| Crystal | Case | Functional | Remark | Result |
|---|---|---|---|---|
| low-density amorphous InGaZnO4 (4.75 g/cm³) | O atom (neighbours Zn at 1.96 Å (which has 4 O), In at 2.17 Å (5 O), In at 2.18 Å (6 O), In at 2.27 Å (5 O)), defect-free, quenched sample 8, 1 eV broadening, energy scale calibrated to ZnO's measured peak | r²SCAN with a full core hole | such values missed their lab check; a learned potential made the glass | photon energy at which the O K-edge absorption cross section first reaches 0.25 Mb 531.62 eV; spectral centroid Ec of the oxygen K-edge absorption in the range 528 to 548 eV 538.31 eV; E_peak (O K-edge XAS, peak 1 of 3) 533.2 eV; O K-edge NEXAFS peak energy (2nd peak out of 3) 535.6 eV; position of the 3rd of 3 oxygen K-edge X-ray absorption peaks 537.4 eV |
| In-Ga-O in the amorphous phase (In:Ga at. ratio 1:5) | O atom (neighbours Ga at 1.86 Å (which has 5 O), Ga at 1.87 Å (4 O), Ga at 1.90 Å (5 O); 3.82 Å from the defect) at an O vacancy (charge 0; the missing O was bonded to 3 Ga; nearest metals Ga at 1.5 Å, Ga at 1.8 Å, Ga at 2.1 Å, Ga at 3.2 Å and Ga at 3.5 Å), 1 eV broadening, energy scale calibrated to ZnO's measured peak | r²SCAN with half a core hole | such values missed their lab check; a learned potential made the glass | photon energy at which the O K-edge absorption cross section first reaches 0.25 Mb 533.01 eV; spectral centroid Ec of the oxygen K-edge absorption in the range 528 to 548 eV 539.34 eV; E_peak (O K-edge XAS, peak 1 of 4) 535.9 eV; O K-edge NEXAFS peak energy (2nd peak out of 4) 537.6 eV; position of the 3rd of 4 oxygen K-edge X-ray absorption peaks 540.7 eV; O K-edge XANES peak energy (peak 4 of 4) 545.0 eV |
| Ga-Zn-O in the amorphous phase (Ga:Zn at. ratio 5:1) | O atom (neighbours Ga at 1.84 Å (which has 5 O), Ga at 1.85 Å (4 O), Ga at 1.94 Å (5 O), Ga at 2.30 Å (5 O)), defect-free, quenched sample 2, 1 eV broadening, energy scale calibrated to ZnO's measured peak | r²SCAN with half a core hole | such values missed their lab check; a learned potential made the glass | photon energy at which the O K-edge absorption cross section first reaches 0.25 Mb 533.19 eV; spectral centroid Ec of the oxygen K-edge absorption in the range 528 to 548 eV 540.17 eV; E_peak (O K-edge XAS, peak 1 of 4) 535.1 eV; O K-edge NEXAFS peak energy (2nd peak out of 4) 539.7 eV; position of the 3rd of 4 oxygen K-edge X-ray absorption peaks 543.3 eV; O K-edge XANES peak energy (peak 4 of 4) 546.8 eV |
| In-Ga-O in the amorphous phase (In:Ga at. ratio 2:1) | O atom (neighbours In at 2.11 Å (which has 5 O), In at 2.12 Å (6 O), In at 2.29 Å (5 O), In at 2.57 Å (6 O); 2.57 Å from the defect) at an O vacancy (charge 0; the missing O was bonded to 3 In; nearest metals In at 1.6 Å, In at 1.9 Å, In at 2.3 Å, In at 3.3 Å and In at 3.5 Å), 1 eV broadening, energy scale calibrated to ZnO's measured peak | r²SCAN with half a core hole | such values missed their lab check; a learned potential made the glass | photon energy at which the O K-edge absorption cross section first reaches 0.25 Mb 530.86 eV; spectral centroid Ec of the oxygen K-edge absorption in the range 528 to 548 eV 537.61 eV; E_peak (O K-edge XAS, peak 1 of 4) 533.0 eV; O K-edge NEXAFS peak energy (2nd peak out of 4) 536.4 eV; position of the 3rd of 4 oxygen K-edge X-ray absorption peaks 539.9 eV; O K-edge XANES peak energy (peak 4 of 4) 545.6 eV |